Simulation summary

compound & space group & case & functional & remark & result \\
\hline
3R-WS$_2$ & R3m & -2% biaxial strain in the (10-10) plane & optB88-vdW & - & lowest Γ-point phonon frequency excluding acoustic modes (imaginary reported as negative) 291.4 cm⁻¹ \\
TiGePTe2 & - & sheet & DFT (PBEsol) & - & lowest Γ-point phonon frequency excluding acoustic modes (imaginary reported as negative) 51.01 cm⁻¹ \\
PbCaFeNbO$_6$ & F$\bar{4}$3m & - & DFT (PBE) & not the ground state & volume per atom 12.8 A^3/atom \\
CrAuZn2 & P4/mmm & - & DFT (PBEsol) & not the ground state & density of states within about 0.2 eV of the Fermi energy 0.465 states/eV per atom; Fermi-surface average of v$_F$ 4.121 10⁵ m/s; spin polarization P close to the Fermi level -14.49 %; largest single-site spin moment (m$_{max}$) 3.119 Bohr magnetons \\
ε-Fe2N-type W$_2$C & - & +1.2% biaxial strain in the (10-10) plane & DFT (PBEsol) & - & volume per atom 12.5 A^3/atom \\
hexagonal WC & P$\bar{6}$m2 & - & DFT (PBEsol) & - & lowest Γ-point phonon frequency excluding acoustic modes (imaginary reported as negative) 589.4 cm⁻¹ \\
ordered Ta$_{0.5}$Nb$_{0.5}$Re & C2/m & - & DFT (PBEsol) & - & ρ 16.91 g/cc; mean NN distance 2.728 angstrom; a-axis length 5.504 angstrom; lattice parameter b 8.894 angstrom; length of lattice vector c 2.760 angstrom; conventional unit-cell parameter β 110.0 deg \\
BeGeP2 & I-42d & -1.5% uniaxial strain along [001] & RPBE & - & energy relative to the unstrained structure 1.608 meV atom⁻¹; applied uniaxial stress (σ > 0 for tension) -1.828 GPa \\